Calculated properties

Q: What does Tsu-Esaki tunnelling with the PBEsol/HSE06 barrier and PBEsol band mass give for WC/HfO2 (2.2 nm)/SiO2 (0.4 nm) with 1 N in the oxygen plane and 3 Pt in the contact plane?
A: The log₁₀ Jg is -6.67 A/cm².

Q: What does PET-MAD give for the Ag2Na(111) surface (space group Fd-3m, No. 227)?
A: The transition-state energy ETS for dissociative adsorption of NH3 (ML force field for both relaxation and energies) is 0.69 eV, the MLIP molecular adsorption energy of NH3 (MLIP-relaxed structures) is -0.57 eV and the machine-learned force field (MLFF) energy of side-by-side NH3 dissociation products at MLFF-optimized geometries is -0.10 eV.

Task: estimate the r2SCAN meta-GGA result for the Pt2YBa(001) surface (space group Pmmn, No. 59).
Answer: E_surf 0.23 J/m2

Q: What does HSE06 hybrid DFT give for BaRaLi2H6 (space group P4/mmm, No. 123)?
A: The theoretical bandgap is 3.31 eV.

Q: What does VASP (PBEsol) give for Nb-doped (10^20.52 cm⁻³) WS2 alloyed with 40% MoS2 and grown at 1100 °C with an anion share of 0.8?
A: The base-10 logarithm of the hole concentration per cm³ is 20.52, the common logarithm of the solubility per cubic centimeter is 20.94 and the chemical potential excess over saturation is -0.320 eV.

Q: What does r2SCAN meta-GGA give for PdCa3 (space group Pnma, No. 62)?
A: The heat of formation is -0.42 eV/atom.

Q: What does DFT (PBE) give for BaLaGa (space group Cmcm)?
A: The heat of formation is -0.34 eV/atom.

Q: What does DFT (PBEsol) give for the anion-first junction between InP and underlying InAs held at −1% strain?
A: The barrier strain magnitude is 2.52 %.